DFT results

MoAl (space group Cmmm) | r2SCAN | bulk modulus: 191 GPa
Rb<sub>3</sub>VO<sub>4</sub> (space group P-43m) | PET-OMat-S (machine-learned potential) | bulk modulus: 30 GPa
Al3As2N (space group Cmc21) | r2SCAN | bulk modulus: 107 GPa
MgCd<sub>2</sub>BeTe<sub>4</sub> (space group Pm) | PET-MAD-S 1.6 (machine-learned potential) | bulk modulus: 40 GPa
HfVSn (space group I4/mmm) | PET-MAD-S 1.6 (machine-learned potential) | bulk modulus: 119 GPa
Cu<sub>3</sub>PSe<sub>4</sub> (space group P-43m) | PET-OMat-S (machine-learned potential) | bulk modulus: 65 GPa
Li4BaP2 (space group R-3m) | PBEsol | bulk modulus: 42 GPa
ordered CdS<sub>0.8</sub>Te<sub>0.2</sub> (space group P3m1) | PBEsol | bulk modulus: 55 GPa
ordered Ta<sub>0.5</sub>Nb<sub>0.5</sub>Mo<sub>5</sub> (space group C2/m) | PET-MAD-S 1.6 (machine-learned potential) | bulk modulus: 176 GPa
Ru<sub>4</sub>Zr<sub>3</sub>Ge (space group Im-3m) | HSE06 | bulk modulus: 211 GPa
Lu3RhNi2 (space group P4/mmm) | PBEsol | bulk modulus: 115 GPa
BaMgAu<sub>2</sub> (space group R-3m) | HSE03 | bulk modulus: 43 GPa
W<sub>2</sub>Nb<sub>2</sub>SSe<sub>7</sub> (space group P3m1) | rVV10 | bulk modulus: 50 GPa
Ga5P2As2Sb (space group Imm2) | PET-OMAD-S (machine-learned potential) | bulk modulus: 66 GPa
CaPd<sub>2</sub>P<sub>4</sub> (space group I4/mmm) | PET-OMat-S (machine-learned potential) | bulk modulus: 96 GPa
ScNiGe (space group P6<sub>3</sub>mc) | PBEsol | bulk modulus: 129 GPa